First-principles data

Calculations on a (11-20) slab of rhombohedral CoNiSi4 (cobalt nickel silicide) (space group #166) (9.4 Å film) with rev-vdW-DF2 yield an E_vac − E_F of 5.16 eV.

As measured, In (I4/mmm) has a work function of 4 eV. Calculations on a (0001) slab of hexagonal In (indium) (space group #194) (13.6 Å film) with PBEsol yield an E_vac − E_F of 3.98 eV.

In the lab, CuO (tenorite, C2/c) shows a work function of 5.3 eV. Calculations on a (101) slab of tetragonal CuO (copper(II) oxide) (space group #131) (10.1 Å film) with PBE yield an E_vac − E_F of 5.47 eV.

Calculations on the (100) surface of PtPdSi2 (space group Pmn21) (3.6 Å film) with PBEsol yield an E_vac − E_F of 4.93 eV.

With PBE, we obtain for a Va_Sb^0 center (next to 3 Se and 3 Te) in a sheet of GeSb2SeTe3 (28-atom cell) (remark: doubtful) an E_vac − E_F of 4.80 eV.

With PBE, we obtain for a (11-20) slab of hexagonal TaPbSe2 (tantalum lead selenide) (space group #187) (7.0 Å film) an E_vac − E_F of 4.30 eV.

With PBE, we obtain for a (001)-oriented film of HfTa2C3 (hafnium tantalum carbide) (about 10 Å thick ({110} on the underlying cubic axes), with Al for the outermost Ta) an E_vac − E_F of 5.11 eV.

Calculations on a (0001)-oriented film of Co (cobalt) (about 14 Å thick) with vdW-DF-C09 yield an E_vac − E_F of 4.88 eV.

With r2SCAN+rVV10, we obtain for a Br_Te center (next to 6 Bi) in a sheet of Bi2GeTe4 (under +3% of biaxial strain in its plane, 25% Br) (remark: doubtful) an E_vac − E_F of 3.93 eV.

With PBE, we obtain for an isolated sheet of monoclinic HfS2Se2Sn (space group #6) (1 layer) (remark: doubtful) an E_vac − E_F of 5.96 eV.

Calculations on a sheet of Mn2SbPSe6 (space group R3) (2 layers) with rVV10 (remark: doubtful) yield an E_vac − E_F of 4.54 eV.

With r²SCAN, we obtain for a (010)-oriented orthorhombic ordered Ta0.5Nb0.5As0.5P0.5 surface (space group #44) (8.5 Å film) an E_vac − E_F of 4.72 eV.

As measured, HfN (Fm-3m) has a work function of 3.7 eV. Calculations on a (10-10) slab of hexagonal HfN (hafnium mononitride) (space group #194) (5.5 Å film) with rVV10 yield an E_vac − E_F of 4.15 eV.

With PBE+D3(BJ), we obtain for an isolated sheet of monoclinic ordered Hf0.5Zr0.5SeTe (space group #6) (1 layer) an E_vac − E_F of 4.76 eV.

Calculations on a (11-20) slab of rhombohedral Ga13C2 (gallium carbide) (space group #166) (7.6 Å film) with PBE+D3(BJ) yield an E_vac − E_F of 4.07 eV.

With optB86b-vdW, we obtain for the (001) surface of CoNiSi2 (space group P21) (4.5 Å film) an E_vac − E_F of 4.90 eV.